DFT results

short-circuited metal-insulator-metal stack (metal: Mo(110), insulator: wurtzite Al0.67Sc0.33N(0001)), 8 cation planes thick, ordered alloy with zigzag chains of the rarer cation, bcc Mo strained to fit the film, single domain, with Ti in place of the metal of the electrode's first plane at its top interface, polarized toward the top interface, at the interface that the polarization points toward | r2SCAN+rVV10 (remark: not checked against measurements; an interface reacted) | areal density of contacts from the film's Al to the electrode's Ti: 21.7 per nm² | shortest length of contacts from the film's Al to the electrode's Ti: 2.70 Å | mean length of contacts from the film's Al to the electrode's Ti: 2.93 Å | areal density of contacts from the film's Sc to the electrode's Ti: 15.7 per nm² | shortest length of contacts from the film's Sc to the electrode's Ti: 2.86 Å | mean length of contacts from the film's Sc to the electrode's Ti: 3.41 Å
zero-bias junction of w-Al0.67Sc0.33N(0001) with Ti-terminated TiN(111) on both sides, 8 cation planes thick, ordered alloy with zigzag chains of the rarer cation, rock-salt TiN strained to fit the film, abrupt single-domain model, with 1 N removed and 1 O added for each outermost cation at its top interface, polarized toward the top interface, at the interface that the polarization points toward | r2SCAN+rVV10 (remark: not checked against measurements; the electrode is strained by up to 5.6%) | areal density of contacts from the film's Al to the electrode's Ti: 21.7 per nm² | shortest length of contacts from the film's Al to the electrode's Ti: 2.67 Å | mean length of contacts from the film's Al to the electrode's Ti: 2.89 Å | areal density of contacts from the film's Sc to the electrode's Ti: 14.5 per nm² | shortest length of contacts from the film's Sc to the electrode's Ti: 2.79 Å | mean length of contacts from the film's Sc to the electrode's Ti: 3.35 Å